Computed values

[vdW-DF-cx] cubic CaYIr (space group F-43m), (110) face, 7.1 Å slab: E_vac − E_CBM = 2.3 eV
[AM05] Be3Nb (space group R-3m), W substituting for Nb (16-fold site), 1 in 12 (remark: doubtful: the average over energy may be far from the value at the Fermi level itself, and can even change the other way): density of states N(E) averaged over approximately E_F ± 0.4 eV = 0.314 states/eV per atom